Calculated properties

At the PBEsol level, FeIrB (iron iridium boride) (Fdd2) shows an average volume per atom of 11.2 Å^3/atom.
At the r2SCAN level, Fe8Co (I4/mmm) shows an a of 8.563 Å and a lattice parameter c of 2.855 Å.